NiTe (R-3m)
functional: r²SCAN
ρ$_{ph}$(300 K) along the most conductive axis: 18.86 μΩ·cm

half-Heusler ScPtSb
functional: r²SCAN
r2SCAN-calculated ε$_{inf}$: 15.72